- Sr2FeReO6 in I4/m, (100) surface, 5.5 Å film: BLYP max. atomic spin moment m_s 3.165 μB
- CsNa2H2F in Immm, No. 71: r2SCAN+rVV10 formation energy per atom -1.17 eV per atom
- Y10Sn3Te3 in P-62m, No. 189, neutral Sn on the Te site, 32 atoms per supercell, pure elements as reference: DFT (PBEsol) formation energy 0.68 eV
- BaAu2AlSn in P4/nmm, No. 129, neutral Sn on the Au site (4-fold site), 30 atoms per supercell, pure elements as reference: r2SCAN+D3(BJ)-ATM formation energy 0.49 eV
- PdCu3Ag5 in Imm2, No. 44: MACE-MPA-0 (machine-learned potential) V/N 15.8 A^3/atom
- Ta2WMo6 in C2/m, No. 12: OFR2 calculated band gap 0.00 eV
- Ru3PtAl4 in R-3m, No. 166: r2SCAN meta-GGA formation energy per atom -0.91 eV per atom
- Ti4RhBi2 in C2/c, No. 15, neutral Ti vacancy, 28-atom supercell: r2SCAN meta-GGA (remark: doubtful: the average over energy may be far from the value at the Fermi level itself, and can even change the other way) density of electronic states g(E) within roughly 0.4 eV on either side of the Fermi level 0.946 states/eV per atom
- V6CrMo3Al2 in I4mm, No. 107: HSE06 hybrid DFT calculated band gap 0.00 eV
- RuRh8 (1 0 0) in I4/mmm, No. 139, t_film = 16.0 Å: PET-OMat-S (machine-learned potential) surface energy per unit area 2.36 J/m²
- SnGe11 in Pm, No. 6, P-for-Ge substitution (site 1 of 11), 1 of 44 replaced: DFT (PBEsol) (remark: doubtful) density of electronic states g(E) within roughly 0.4 eV on either side of the Fermi level 0.115 states/eV per atom
- AgMnSe2 in P-3m1, (11-20) surface, 7.5 Å film: r2SCAN meta-GGA average nearest-neighbor distance 2.513 Å, slab thickness d between the centres of the outermost atoms 6.233 Å, minimum nearest-neighbour distance 2.433 Å